Within DFT (r2SCAN), interstitial F in amorphous In-Ga-Zn oxide (In:Ga:Zn = 2:3:1) (at a site where it rests at charge -1 as a fluoride ion, with F bonded to In at 2.22 Å, In at 2.29 Å, Fermi level at the conduction band minimum, against ½F2) (remark: a learned potential made the glass; not checked against measurements; one site in one model) is found to have an energy of formation for charge state -1 of -3.69 eV.

adsorbed CHCCH on Ni/Si-terminated NiSi(111) was studied in rev-vdW-DF2 (remark: this method missed its lab check), where its formation energy (reference species: CH4(g), H2(g)) equals 3.23 eV.

Within r2SCAN+rVV10//rev-vdW-DF2, Mo((CH3)3CN)2(CH3NCH2)(N(CH3)2) adsorbed on Mo(110) (remark: the same calculation in rev-vdW-DF2 missed its lab check) is found to have an E_form using solid Mo and CH4, NH3 and H2 gases as references of 6.57 eV.

Within HISS, a single F-for-O substitution in an amorphous oxide with cation composition In:Ga:Zn = 1:1:4 (at an O site with original Zn–O bonds of 1.97 and 1.97 Å and In–O bonds of 2.08 and 2.48 Å, E_F at the CBM, referenced to ½F2 and ½O2) (remark: a learned potential made the glass; not checked against measurements; one site in one model) is found to have an energy of formation for charge state +1 of -0.90 eV and an energy of formation for charge state -1 of 0.25 eV.

Within r2SCAN+rVV10//rev-vdW-DF2, HCOO adsorbed on Ru(0001) precovered with 1.3 PhEt per nm² (1.59 nm² cell, PhEt: ethylbenzene) (remark: the same calculation in rev-vdW-DF2 missed its lab check on clean surfaces) is found to have an energy of formation from H2O(g), CH4(g) and H2(g) of 0.65 eV.

adsorbed Hf(NH3)Cl4 on Hf/N-terminated HfN(100) was studied in r2SCAN+rVV10//rev-vdW-DF2 (remark: the same calculation in rev-vdW-DF2 missed its lab check; the program warned about an electronic state), where its E_form using solid Hf and HCl, NH3 and H2 gases as references equals -12.13 eV.

Within RPBE//rev-vdW-DF2, SiCl2SiCl3 adsorbed on Si-terminated Mo3Si(110) (remark: the same calculation in rev-vdW-DF2 missed its lab check) is found to have an energy of formation from HCl(g), SiH4(g) and H2(g) of -3.68 eV.

SiH2I adsorbed on Si-terminated NiSi2(111) was studied in RPBE//rev-vdW-DF2 (remark: the same calculation in rev-vdW-DF2 missed its lab check), where its energy of formation from SiH4(g), HI(g) and H2(g) equals -0.93 eV.

low-density amorphous InGaZnO4 (5.24 g/cm³) with one O atom replaced by N (on O site, pre-defect bond distances to Ga/In/In = 1.87/2.11/2.15 Å, E_C − E_F = 0, w.r.t. ½N2 and ½O2) was studied in DFT (r2SCAN) (remark: a learned potential made the glass; not checked against measurements, and a related check on crystals missed; one site in one model), where its energy of formation for charge state +1 equals 5.51 eV and its energy of formation for charge state -1 equals 3.60 eV.

incoming C atom adsorbed on Ir(111) with 3.9 CO per nm² already on the surface (surface cell area 1.03 nm²) was studied in optB88-vdW//rev-vdW-DF2 (remark: the same calculation in rev-vdW-DF2 missed its lab check on clean surfaces), where its formation energy (reference species: CH4(g), H2(g)) equals 1.64 eV and its ΔE_ads relative to the clean surface (positive = weaker adsorption) equals 0.18 eV.

CH2CHCHCH/MoSi2(10-11) (hexagonal phase, Si termination) was studied in RPBE//rev-vdW-DF2 (remark: the same calculation in rev-vdW-DF2 missed its lab check), where its formation energy (reference species: CH4(g), H2(g)) equals 4.95 eV.

O-vacancy defect near the interface of an amorphous ZrO2 film on amorphous Al2O3 (at a depth of 0.3 Å in amorphous Al2O3 from interface 2, with 1 Al and 2 Zr nearest neighbors, E_F = E_VBM of a-ZrO2, relative to molecular O2) was studied in HISS (remark: one site in one model; the defect moves or rebonds away from this site; not converged with the cell's size; a lower structure may be missing; not checked against measurements), where its formation energy for a defect charge of +2 equals -3.93 eV.

Within rev-vdW-DF2, WHCl4 adsorbed on the W (110) facet (remark: this method missed its lab check; some starts fell apart, so it may be short-lived) is found to have a ΔE_f (vs. W(s), HCl(g), H2(g)) of -5.69 eV.

atomic C on N-precovered Rh(111) (6.0 N/nm²) (surface cell area 1.01 nm²) was studied in r2SCAN+rVV10//rev-vdW-DF2 (remark: the same calculation in rev-vdW-DF2 missed its lab check on clean surfaces; the layer has a lower arrangement that the search missed; the slab's lower magnetic state isn't used), where its formation energy (reference species: CH4(g), H2(g)) equals 2.27 eV and its ΔE_ads relative to the clean surface (positive = weaker adsorption) equals 0.87 eV.

Within RPBE//rev-vdW-DF2, TiCpCl2 adsorbed on N/Ti-terminated TiN(100) (remark: the same calculation in rev-vdW-DF2 missed its lab check) is found to have an E_form using solid Ti and CH4, HCl and H2 gases as references of 2.41 eV.

the adsorbed TaNCl4 species on the N-terminated (10-11) facet of ε-phase TaN was studied in rev-vdW-DF2 (remark: this method missed its lab check; some starts fell apart, so it may be short-lived), where its E_form using solid Ta and HCl, NH3 and H2 gases as references equals -7.15 eV.

Within DFT (r2SCAN), a single N-for-O substitution in an amorphous oxide with cation composition In:Ga:Zn = 1:1:2 (host O site with Ga/Zn/Zn/In neighbours originally at 1.92/1.94/2.03/2.20 Å, E_F at CB minimum, w.r.t. ½N2 and ½O2) (remark: a learned potential made the glass; not checked against measurements, and a related check on crystals missed; a single hole may be bound too weakly; one site in one model) is found to have an energy of formation for charge state 0 of 4.75 eV.

interstitial O in amorphous In-Ga-Zn oxide (In:Ga:Zn = 2:1:2) (at a site where it rests at charge 0 as a peroxide ion, with O bonded to Zn at 1.94 Å, Zn at 1.95 Å, and O bonded to Ga at 1.90 Å, Zn at 2.10 Å, Fermi level at the conduction band minimum, against ½O2) was studied in hybrid DFT (HSE06) (remark: a learned potential made the glass; not checked against measurements, and a related check on crystals missed; one site in one model), where its energy of formation for charge state 0 equals 0.75 eV and its energy of formation for charge state -2 equals -0.55 eV.

Within DFT (r2SCAN), an O vacancy near the interface of amorphous Al2O3 on bixbyite In2O3(001) (0.0 Å into the bixbyite In2O3 from interface 1, at a site bonded to 1 Al + 2 In, Fermi level at the VBM of bixbyite In2O3, against O2 molecules) (remark: one site in one model; not checked against measurements) is found to have a formation energy for a defect charge of +1 of 3.26 eV.

N on O's site in amorphous In-Ga-Zn oxide (In:Ga:Zn = 1:4:1) (at an O site originally bonded to Zn at 1.96 Å, Zn at 1.98 Å, Ga at 2.02 Å, In at 2.17 Å, Fermi level at the conduction band minimum, against ½N2 and ½O2) was studied in HISS (remark: a learned potential made the glass; not checked against measurements, and a related check on crystals missed; one site in one model), where its energy of formation for charge state -1 equals 3.30 eV.

Within optB88-vdW//rev-vdW-DF2, adsorbed NH on Al/Co-terminated CoAl(110) (remark: the same calculation in rev-vdW-DF2 missed its lab check) is found to have a formation energy (reference species: NH3(g), H2(g)) of -0.55 eV.

Within DD-PBE0, self-trapped holes (a peroxide at charge +2) in amorphous In-Zn oxide (In:Zn = 1:2) (on atoms within a few Å of an O site at the top of the valence band, originally bonded to Zn at 1.92 Å, Zn at 1.94 Å, In at 2.09 Å, Zn at 2.10 Å, Fermi level at the conduction band minimum, against the perfect film) (remark: a learned potential made the glass; not checked against measurements, and a related check on crystals missed; one site in one model) is found to have an energy of formation for charge state +2 of 3.48 eV.

Within rev-vdW-DF2, CH3CNC(CH3)NC(CH2)CH2 adsorbed on Ni-terminated δ-Ni2Si(100) (axes b < a < c) (remark: this method missed its lab check) is found to have an energy of formation from CH4(g), NH3(g) and H2(g) of 7.09 eV.

Within r2SCAN+rVV10//rev-vdW-DF2, Ru(Me-amd)2 adsorbed on Al-terminated RuAl(100) (Me-amd: N,N'-dimethylacetamidinate) (remark: the same calculation in rev-vdW-DF2 missed its lab check) is found to have an E_form using solid Ru and CH4, NH3 and H2 gases as references of 7.71 eV.